Compound & Symmetry & Functional & Result \\
\hline
RbTlCoBr$_4$ & #11 & r2SCAN+U+rVV10 & maximum integrated spin magnetization within an atomic sphere 2.58 μ_B \\
Ba2N2Se & C2/c & r2SCAN+rVV10 & maximum integrated spin magnetization within an atomic sphere 0.24 μ_B; ΔE (lowest non-altermagnetic order minus lowest altermagnetic order) -56 meV per magnetic atom \\
K$_2$Mn(SO$_4$)$_2$·2H$_2$O & #2 & r2SCAN+U & maximum integrated spin magnetization within an atomic sphere 4.29 μ_B \\
Ti$_2$Fe$_{12}$P$_7$ & #174 & DFT-r2SCAN & maximum integrated spin magnetization within an atomic sphere 2.38 μ_B \\